HSE03 gives SnCoAg$_{2}$O$_{4}$ (C2/m) (ferromagnetic (010) planes stacked antiferromagnetically) a largest on-site spin moment of 2.627 Bohr magnetons. PBE predicts that trirutile Fe$_{2}$TeO$_{6}$ (ferromagnetic (100) planes stacked antiferromagnetically) has a largest on-site spin moment of 3.627 Bohr magnetons. Measurements on Fe2TeO6 (P42/mnm) find an ordered moment of 4.19 μB (for Fe, 4.2 K).